Simulation summary

formula, space group, theory, occupation n_5p per Ba atom, normalized first moment of the occupied Ba 5p projected density of states about EF [eV], occupation n_5d per Pt atom, normalized first moment of the occupied Pt 5d projected density of states about EF [eV]
Ba3Sr2Pt2, C2/m, r²SCAN, 6.0, -14.40, 9.5, -2.86